Computed values

At the HSE06 level, YZrAs (P4/nmm, No. 129) (remark: without LO-TO splitting) shows a top zone-centre optical mode of 278 cm⁻¹.

According to HSE06, AgAsSe (Pnma) (remark: doubtful: it includes the strain energy of another functional's geometry) has a heat of formation of -0.13 eV per atom.